{"formula": "cubic Y2O3", "sg": "Ia-3", "case": "silicon-aluminum pair (Si_{Y}–Al_{Y}), charge 0, spin 1/2, on the Y site with 6 O at a mean 2.28 Å and the Y site with 6 O at a mean 2.28 Å, about C1 symmetry, nucleus: Y with 6 O at 2.22 to 2.79 Å, 3.91 Å from the atom with the most spin", "xc": "HSE", "remark": "hardly checked against measurements for such a metal; this charge is never the stable one; the orbital term is left out, and may be large; the isotropic part lacks core polarization", "smallest-magnitude principal component of A(⁸⁹Y) [MHz]": -62.3, "⁸⁹Y principal hyperfine coupling constant (intermediate in magnitude) [MHz]": -64.0, "⁸⁹Y hyperfine A-tensor eigenvalue of largest magnitude [MHz]": -78.5}